[ωB97M-V//r²SCAN+rVV10] atomic N adsorbed on GaN(0001), with H on three in four of the top Ga atoms, coverage 0.95 per nm², reacted: NH2 (with H2 from the surface, on Ga) (remark: not checked against measurements; the slab has an unscreened polarization field; other products may be lower): ΔE_ads, reactive, from the gas phase (exothermic < 0) = -4.81 eV
[rev-vdW-DF2//r²SCAN+rVV10] trisilylamine adsorbed on bare monoclinic HfO2(001), coverage 0.95 per nm², reacted: split into Si3NH8 (on Hf and O) and H (on Hf), 1 Si-H bond opened (remark: not checked against measurements; the surface is metastable, as it has a lower form; other products may be lower): ΔE_ads, reactive, from the gas phase (exothermic < 0) = -2.20 eV